When V2NiSi2 (P4/mbm) is calculated with PET-OMat-S (machine-learned potential), the shear modulus (Hill average) is 93.83 GPa, the Young's modulus (Hill average) is 238.6 GPa, the elastic constant C11 is 297.8 GPa, the elastic constant C12 is 120.9 GPa, the elastic constant C13 is 140.9 GPa and the elastic constant C33 is 193.6 GPa. We ran DFT-HSE06 on rock-salt CsF (Fm-3m) and found that its calculated band gap is 7.2 eV. In experiments on it, the band gap is 9.8 eV (NaCl structure). We ran GFN1-xTB (tight binding) on 2H-WSe2 (sheared by +3% between the [11-20] and [0001] axes) (remark: doubtful: it relaxed to a cell whose proportions differ from the given one's by over 8%) and found that its energy relative to the unstrained cell is 0.872 meV/atom and its shear stress is 0.478 GPa. We ran DFT-r2SCAN on NaLi2BiBr6 (R-3) (+2.25% isotropic strain within the (0001) plane) and found that its lowest optical phonon at the zone centre (negative if imaginary) is 38.12 cm⁻¹, its mean electronic relative permittivity is 3.487, its long-wavelength refractive index (mean over directions) is 1.867 and its birefringence (extraordinary less ordinary index) is -0.168.